Calculated properties

r2SCAN meta-GGA predicts that CdZnAsCl (Pna2_1) has a density of 4.61 g/cm³, an energy above competing phases of 36 meV/atom and a cohesive energy of 2.29 eV/atom. r2SCAN+rVV10 gives the (100) LiPd2Al surface (I4/mmm) a surface energy of 1.63 J/m2. GGA-PBEsol predicts that UCoGeH2 (P6_3/mmc) has a volume of 10.8 Å³/atom. r2SCAN meta-GGA gives Rh2FeGa (Fm-3m) a volume of 13.4 Å³/atom. r2SCAN+U predicts that CaNi4O8 (R-3m) has a shear modulus of 59 GPa and a Young's modulus of 150 GPa. r2SCAN meta-GGA predicts that La2Gd4O9 (C2/m) has a shear modulus of 46 GPa and a Young's modulus of 124 GPa. r2SCAN+rVV10 predicts that B4AsP3 (P6_3mc) has a density of 3.62 g/cm³, an energy above competing phases of 22 meV/atom and a cohesive energy of 5.24 eV/atom. r2SCAN meta-GGA gives GaSiO3 (P-31m) a volume of 11.4 Å³/atom. r2SCAN meta-GGA gives NiPd15BeBi7 (P1) a bulk modulus of 114 GPa. r2SCAN meta-GGA gives the (101) Zr6Ni7Sn6 surface (C222) a work function of 4.17 eV. GGA-PBEsol predicts that Sc4Hf4SnC6 (P2/m) has a density of 7.73 g/cm³, an energy above competing phases of 81 meV/atom and a states at Fermi level of 0.24 per eV per atom. the RPA on formation and cohesion (on r2SCAN's orbitals) gives C15 HfCo2 (Fd-3m) a cohesive energy by the RPA of 5.19 eV per atom.